Simulation summary

Crystal; Symmetry; System; Method; Remark; Result; lab value
Rb2O (rubidium(I) oxide); R-3m, no. 166; (10-11)-oriented surface, 10.9 Å thick film; DFT-PBE; -; electron affinity (EA) 1.46 eV; -
CuZnO2; -; thin (110)-oriented layer, ~8 Å slab cut parallel to {110} of the tetragonal parent structure, with Pb occupying the outermost Cu sites; HSE03; -; net spin moment 0.12 Bohr magnetons per atom; -
ordered MgSe0.4Te0.6(100) surface; C2/m, no. 12; 4.6 Å thick film; PBEsol+D3; -; electron affinity (EA) 3.95 eV; -
TiMnSi2; Pmn21, no. 31; -; DFT-PBEsol; -; net spin moment 0.23 Bohr magnetons per atom; -
ordered NbAs0.5P0.5; Cc, no. 9; neutral P interstitial, 32 atoms/cell; DFT (r2SCAN); doubtful: the result may have an error that comes from the set-up or the analysis; largest atomic shift in the host crystal 1.871 Å; -
RhCo(10-10) surface; P63/mmc, no. 194; 4.5 Å thick film; DFT-PBEsol; -; "N(E) within ~0.2 eV of EF 1.332 states/eV per atom; degree of spin polarisation around EF -28.93 %; largest local magnetic moment (spin contribution) 1.861 μB"; -
beta-Ge3N4; P63/m; Si substituting for Ge, 1 in 12; PET-OMat-S (machine-learned potential); -; energy of substitution -2.39 eV; -
B2 TiZn; Pm-3m; -; DFT-PBEsol; -; "unit-cell edge length a 3.099 Å; ρ 6.318 g/cm3; average nearest-neighbour interatomic distance 2.684 Å; shortest nearest-neighbor distance 2.684 Å"; a = 3.146 Å (B2 (CsCl type))
B31 nickel monosilicide(100) surface; -; 10.3 Å thick film; DFT-PBE; -; N(E) within ~0.2 eV of EF 0.413 states/eV per atom; -
Hf4PdCd; C2/m, no. 12; -; DFT-PBE; -; formation energy from the elements -0.28 eV/atom; -
TaPbS2; P63/mmc, no. 194; -; DFT (r2SCAN); doubtful; N(E) within ~0.4 eV of EF 0.327 states/eV per atom; -
Fe2CoNi(110) surface; Pmmm, no. 47; 4.0 Å thick film; DFT-PBEsol; -; vacuum work function 4.91 eV; -